Calculations on ordered RbNa0.5Li0.5S in No. 72 with r2SCAN+rVV10 yield a m_h* along c of 1.5 m0, an effective mass of holes in the a direction of 1.6 m0 and a hole mass along the b-axis of 7.4 m0.
With DFT-HSE06, we obtain for C6H12CaO12Zn in No. 15 a computed E_g of 6.1 eV.
With DFT-r2SCAN, we obtain for Rh5PdZn6 in No. 65 an unscreened Drude plasma frequency ħω_p of 6.12 eV, an unscreened plasma energy (minimum over polarisation directions) of 5.86 eV, an energy of the lowest plasmon mode of 19.19 eV, a Q_LSP (−ε′/ε″) at 633 nm of 0.08, a percentage of solar radiation absorbed by an opaque slab of 37 % and a daylight transmittance of a 10 nm film of 29 %.
Calculations on Ti2Se in No. 58 with DFT-r2SCAN yield a titanium 3d occupation number per atom of 3.1, a Ti 3d-band center vs. E_F (occupied states) of -1.67 eV, a selenium 4p occupation number per atom of 4.5 and a Se 4p-band center vs. E_F (occupied states) of -5.74 eV.
With r2SCAN+rVV10, we obtain for Y2In3UTe6 in No. 12 an unsigned on-site spin magnetic moment (U, w/ SOC) of 2.61 μ_B.
Calculations on Hf2TiNi2Pd2As4 in No. 6 with DFT-r2SCAN yield an elastic shear modulus of 61.1 GPa, a modulus of elasticity in tension of 161 GPa, a lateral contraction ratio ν of 0.31, a mass density of 9.46 g/cc, a B of 142 GPa and a universal anisotropic index of 0.13.
With r2SCAN+rVV10, we obtain for La5RhTe4 in No. 139 a ΔE_f of -1.6 eV atom⁻¹.
With DFT-r2SCAN, we obtain for K2Pt(PO4)2 in No. 147 an oxygen 2p occupation number per atom of 5.0 and an oxygen 2p band centre (filled states only, valence band top at zero) of -3.38 eV.
With DFT-r2SCAN, we obtain for YZr5Zn6 in No. 71 a ρλ along the worst axis of 25.9 ×10⁻¹⁶ Ω m².
With DFT-HSE06, we obtain for La4Bi2S9 in Pnma a computed E_g of 1.7 eV.
With DFT-r2SCAN, we obtain for LaMg11Pd in No. 12 a bare plasma frequency ω_pl of 3.85 eV, a Fermi-surface rms average of v_F of 5.28 ×10⁵ m/s, an interconnect figure of merit ρλ of 19.1 ×10⁻¹⁶ Ω m², an ω_p,min of 3.36 eV, a highest plasma frequency ω_p in any direction of 4.37 eV and a ρλ product along the best axis of 16.4 ×10⁻¹⁶ Ω m².
Calculations on Y4RuIn in No. 216 with DFT-r2SCAN yield an ε″ (interband, 3 eV) of 13 and an ε″ (interband, 5 eV) of 6.0.
Calculations on caesium trivanadate in No. 11 with DFT-HSE06 yield a computed min. direct gap of 3.57 eV and a computed E_g^SOC of 3.45 eV.
With DFT-r2SCAN, we obtain for HfRu4Zn2Ge in P4/mmm an unscreened Drude plasma frequency ħω_p of 4.78 eV, an unscreened plasma energy (minimum over polarisation directions) of 4.38 eV, an energy of the lowest plasmon mode of 19.02 eV, a percentage of solar radiation absorbed by an opaque slab of 43 %, a daylight transmittance of a 10 nm film of 33 % and a hyperbolic window width of 0.00 eV.
With DFT-r2SCAN, we obtain for Zr2V3Co in No. 166 a ΔE_f of -0.1 eV atom⁻¹.
With DFT-r2SCAN, we obtain for La6Sn2C in No. 225 an electronic DOS at the Fermi energy of 0.71 per eV per atom.